DFT results

Crystal, Symmetry, System, Theory, Remark, ¹⁷O principal hyperfine coupling constant (smallest in magnitude) [MHz], Oxygen-17 hyperfine interaction tensor eigenvalue with the middle absolute value [MHz], ¹⁷O HFC principal value Aii (greatest in magnitude) [MHz], A_iso^core(¹⁷O) [MHz]
monoclinic hafnium(IV) oxide, -, "Cu in an interstitial position adjacent to a substitutional Sn impurity at the Hf site, charge 0, spin 1/2, about C1 symmetry, nucleus: O with 1 Cu at 2.03 Å and 3 Hf at 2.12 to 2.18 Å, 2.58 Å from the atom with the most spin", HSE06, this charge is never the stable one, -90.9, -91.3, -130, 9.43
corundum (aluminum(III) oxide), -, "substitutional Cr impurity at the Al site, charge +1, spin 1, about C1 symmetry, nucleus: O with 1 Cr at 1.85 Å and 3 Al at 1.89 to 2.03 Å, 1.85 Å from the atom with the most spin", HSE06, -, -3.74, 4.88, 7.53, -0.22
bixbyite diindium trioxide, -, "substitutional F impurity at the O site adjacent to a substitutional C impurity at the O site, charge 0, spin 1/2, about C1 symmetry, nucleus: O with 4 In at 2.13 to 2.22 Å, 3.42 Å from the atom with the most spin", HSE06, this charge is never the stable one, -5.72, -5.76, -20.6, 4.06
A-lanthanum sesquioxide, -, "H in an interstitial position adjacent to a substitutional Sr impurity at the La site, charge -1, spin 1/2, about Cs symmetry, nucleus: O with 3 La at 2.32 to 2.41 Å, 1 Sr at 2.44 Å and 1 H at 2.47 Å, 2.47 Å from the atom with the most spin, mean of 2 alike", HSE06, this charge is never the stable one, -2.65, -2.77, -34.1, 8.97
MgO (magnesium monoxide), -, "substitutional Zn impurity at the Mg site, charge +1, spin 1/2, about D2h symmetry, nucleus: O with 6 Mg at 2.09 to 2.12 Å, 3.01 Å from the atom with the most spin, mean of 4 alike", HSE06, -, 1.19, 1.19, -4.36, 1.48
cubic yttrium sesquioxide, No. 206, "substitutional Co impurity at the Y site, charge +2, spin 3, on the Y site with 6 O at a mean 2.28 Å, about C1 symmetry, nucleus: O with 1 Co at 1.84 Å and 3 Y at 2.45 to 2.64 Å, 1.84 Å from the atom with the most spin", HSE06, "a lower, rearranged state exists", -9.23, -14.8, -18.4, 11.6
quartz-type germanium(IV) oxide, -, "substitutional F impurity at the O site adjacent to a substitutional F impurity at the O site, charge +1, spin 1/2, about C1 symmetry, nucleus: O with 2 Ge at 1.73 to 1.74 Å, 1.73 Å from the atom with the most spin", HSE06, this charge is never the stable one, -126, -126, -157, 5.00
monoclinic zirconium(IV) oxide, No. 14, "H in an interstitial position adjacent to a substitutional Si impurity at the Zr site, charge 0, spin 1/2, about C1 symmetry, nucleus: O with 1 Si at 1.66 Å and 2 Zr at 2.15 to 2.20 Å, 1.66 Å from the atom with the most spin", HSE06, this charge is never the stable one, -42.6, -43.4, -82.1, 9.88
HfZrO4 (hafnium zirconate), No. 7, "substitutional N impurity at the O site adjacent to a substitutional La impurity at the Hf site, polar orthorhombic phase, Hf and Zr in alternate (001) planes, charge +1, spin 1/2, on the O site with 2 Hf and 2 Zr at a mean 2.19 Å, about C1 symmetry, nucleus: O with 2 Zr at 2.15 to 2.36 Å and 2 Hf at 2.18 to 2.33 Å, 2.57 Å from the atom with the most spin", HSE06, this charge is never the stable one, -6.37, -6.44, -25.7, 5.11
anatase titanium(IV) oxide, No. 141, "substitutional Y impurity at the Ti site adjacent to a substitutional N impurity at the O site, charge -1, spin 1/2, about C2v symmetry, nucleus: O with 3 Ti at 1.92 to 1.98 Å, 2.93 Å from the atom with the most spin, mean of 2 alike", HSE06, this charge is never the stable one, 0.40, -0.44, 0.93, -0.12
antiferrodistortive strontium titanium trioxide, -, "substitutional Sc impurity at the Ti site adjacent to a substitutional Na impurity at the Sr site, charge -1, spin 1/2, about C1 symmetry, nucleus: O with 2 Ti at 1.92 to 2.01 Å and 2 Sr at 2.65 to 2.71 Å, 2.7 Å from the atom with the most spin", HSE06, this charge is never the stable one; some of the distortion may be the host's own, 0.84, 1.13, -19.1, 5.62
rutile tin(IV) oxide, No. 136, "substitutional Zn impurity at the Sn site adjacent to a substitutional F impurity at the O site, charge 0, spin 1/2, about Cs symmetry, nucleus: O with 2 Sn at 2.14 to 2.16 Å and 1 Zn at 2.30 Å, with the most spin", HSE06, -, 81.2, 83.5, -318, 115
β-Ga2O3, C2/m, "Ca on Ga's site next to interstitial Li, charge +1, spin 1/2, on the Ga site with 6 O at a mean 2.00 Å, about C1 symmetry, nucleus: O with 3 Ga at 1.86 to 1.95 Å, 2.77 Å from the atom with the most spin", HSE06, -, -0.22, -0.51, -21.4, 5.57
quartz (silicon(IV) oxide), No. 154, "substitutional S impurity at the O site adjacent to a substitutional Ge impurity at the Si site, charge +1, spin 1/2, about C1 symmetry, nucleus: O with 1 Si at 1.63 Å and 1 Ge at 1.72 Å, 3.0 Å from the atom with the most spin", HSE06, -, -0.70, -1.05, -14.1, 3.27